We ran GGA-PBEsol on O6 P2 Pd1 (space group Pmna) and found that its calculated smallest direct gap is 1.956 eV. When MgZnSe2 (magnesium zinc selenide) (space group R-3m) (-2.4% equibiaxial strain in (10-10)) is calculated with ωB97X, the calculated smallest direct gap is 5.822 eV.